crystal  symmetry  case  method  surface formation energy [J m-2]
Ni9O10 (nickel oxide)  P-1  (1-10) surface, O-terminated, with Ni, O, Ni and O beneath  r2SCAN+U  1.33
Sc6CoSb2 (scandium cobalt antimonide)  P-62m  (10-10) surface, Sc-terminated, with Sb beneath  DFT (r2SCAN)  1.06
sanbornite (BaSi2O5)  -  (100) surface, Ba-terminated, with 2 O beneath  DFT (r2SCAN)  0.53
Hf2Ta2C3 (hafnium tantalum carbide)  C2/m  (20-1) surface, Hf-terminated, with C beneath  DFT (r2SCAN)  3.11